Simulation summary

Calculations on the aqueous-phase Si-C oxidation of SiF3-CH2SiH3 (cluster model of either SiC or SiCO) by HO2⁻ (3 further explicit waters, etchant at 1 mol/L, multistep oxidation) with B3LYP-D4/C-PCM (remark: this method missed its lab check) yield a rise in G at 25 °C evaluated between the same two points as the ωB97M-V barrier of 116.1 kJ mol⁻¹.
Calculations on an O atom (neighbours In at 2.04 Å (which has 4 O), In at 2.07 Å (5 O), In at 2.15 Å (5 O); 2.82 Å from the defect) at interstitial H (charge -1; as H on metal; nearest metals Zn at 1.7 Å, In at 1.8 Å, Ga at 2.8 Å, In at 3.3 Å and In at 3.4 Å) in amorphous In-Ga-Zn oxide (In:Ga:Zn = 4:1:1) with HSE06 on r²SCAN geometries (remark: such values missed their lab check; a learned potential made the glass; usually not the lowest form at this charge) yield a ¹⁷O quadrupolar coupling constant C_Q of 5.50 MHz and an asymmetry parameter of the nuclear quadrupole interaction of 0.42.